Calculated properties

Nb4ZnSnC2 in P-6m2 was studied in r²SCAN, where its enthalpy of formation equals -0.47 eV/atom.
MgPd8 intermetallic in #139 was studied in GGA-PBEsol, where its enthalpy of formation equals -0.22 eV/atom.
Within HSE06+D3(BJ), Sb2S2Te in #160 (remark: doubtful: it includes the strain energy of another functional's geometry) is found to have an enthalpy of formation of -0.24 eV/atom.
Within GGA-PBEsol, Mn2Fe10Pt2CoNi in #44 is found to have an enthalpy of formation of 0.02 eV/atom.